compound  symmetry  system  theory  result
YAgTeS  R-3m, #166  -  r2SCAN and r2SCAN+rVV10  optical permittivity ε_opt 8.22; ε_ionic 8.28; refractive index 2.87; n_max − n_min 0.069; sub-gap reflectivity R 0.233; clamped-ion polarisability 17.1 Å³ per formula unit
Mo₃Se₄S₂  P3m1, #156  -  r2SCAN+rVV10  shortest Mo–S bond length 2.42 angstrom; shortest Mo–Se bond length 2.52 angstrom
Cu2In2Te3S  C2  -  r2SCAN+rVV10  mean on-site force constant Φii of Cu 64 N/m; mean on-site force constant Φii of In 120 N/m; mean on-site force constant Φii of Te 122 N/m; mean on-site force constant Φii of S 134 N/m
NiPtS₄  P2/m, #10  T/K = 300  r2SCAN+rVV10  κL,a 66 W/(m K); b-axis lattice thermal conductivity 99 W/(m K); κL,c 9.1 W/(m K)